Calculated properties

compound & space group & functional & bulk modulus K [GPa] \\
\hline
SnGe2Se6 & C2/c, No. 15 & PET-MAD-S 1.6+D3(BJ) (machine-learned potential) & 23 \\